DFT results

compound & space group & case & theory & remark & result & experiment \\
\hline
Sn4CuAu2Co & P2/m & -0.75% uniaxial strain along [001] & DFT-r2SCAN & - & DOS near EF (about ±0.2 eV) 0.469 states/eV per atom; energy relative to the unstrained structure 0.357 meV per atom; uniaxial tensile stress (negative in compression) -0.780 GPa & - \\
Ba2HfNbO6 & P4/mmm & at 8 GPa & DFT-PBE & - & DOS near EF (about ±0.2 eV) 0.207 states/eV per atom & - \\
HfZrN2 & P-6m2 & -3% biaxial strain in the (0001) plane, other dimensions held & DFT-PBE & - & DOS near EF (about ±0.2 eV) 0.265 states/eV per atom & - \\
Ru2FeBi & Fm-3m & on the lattice of Ru2FeSn & DFT-PBE & doubtful & DOS near EF (about ±0.2 eV) 0.815 states/eV per atom; avg. Fermi velocity vF 2.281 10⁵ m/s; near-EF spin polarization -56.03 % & - \\
hcp Pd & P63/mmc & started as hcp & SCAN & - & DOS near EF (about ±0.2 eV) 2.174 states/eV per atom; avg. Fermi velocity vF 2.633 10⁵ m/s; energy relative to the face-centred cubic (fcc) structure 35.39 meV per atom & - \\
FeNi & R-3m & +2% uniaxial strain along [11-20] & DFT-PBEsol & - & DOS near EF (about ±0.2 eV) 0.917 states/eV per atom; avg. Fermi velocity vF 3.398 10⁵ m/s; near-EF spin polarization -49.00 %; maximum spin magnetic moment on a single atom 2.403 μ_B; energy relative to the unstrained structure 2.457 meV per atom; uniaxial tensile stress (negative in compression) 3.616 GPa & unstrained Fe0.5Ni0.5 (alloy, Fm-3m): ordered moment = 2.54 μB (single crystal, for Fe, 300 K, disordered, neutron scattering) \\
CdIn2 & I4/mmm & on the lattice of Hg2Cd & DFT (LDA) & - & DOS near EF (about ±0.2 eV) 0.440 states/eV per atom & - \\
AlInO2 & R-3m & - & DFT-r2SCAN & - & DOS near EF (about ±0.2 eV) 0.097 states/eV per atom & - \\
PtNi3GeSi3 & Pm & - & DFT-r2SCAN & - & DOS near EF (about ±0.2 eV) 0.303 states/eV per atom & - \\
ZrSi4CGe4 & R3m & - & DFT-PBEsol & - & DOS near EF (about ±0.2 eV) 0.455 states/eV per atom & - \\
AlAg & P-6m2 & -1.6% biaxial strain in the (0001) plane & DFT (LDA) & - & DOS near EF (about ±0.2 eV) 0.229 states/eV per atom; avg. Fermi velocity vF 9.811 10⁵ m/s; mean in-plane stress (negative in compression) -2.866 GPa & - \\
Zr4CN3 & Pm-3m & at 7.5 GPa & LDA (VWN) & - & DOS near EF (about ±0.2 eV) 0.284 states/eV per atom & - \\
tetragonal CsO2 & - & at 1 GPa & DFT-PBE & - & DOS near EF (about ±0.2 eV) 2.185 states/eV per atom; avg. Fermi velocity vF 0.894 10⁵ m/s; unscreened plasma energy averaged over polarisation directions 1.745 eV; basal-plane Drude plasma energy ħω_p 1.343 eV; free-carrier plasma energy in the c direction 2.352 eV; direction-averaged ρλ 14.62 10⁻¹⁶ Ω m² & - \\
AuIn3P4 & Pmmm & - & DFT-PBEsol & - & DOS near EF (about ±0.2 eV) 0.365 states/eV per atom & - \\
PtCoSi2 & Pmc2_1 & +1.5% biaxial strain in the (001) plane & DFT-PBEsol & - & DOS near EF (about ±0.2 eV) 0.193 states/eV per atom; energy relative to the unstrained structure 5.500 meV per atom; mean in-plane stress (negative in compression) 4.714 GPa & - \\
MoTiGeSi3 & Amm2 & - & MS2 & - & DOS near EF (about ±0.2 eV) 0.402 states/eV per atom & - \\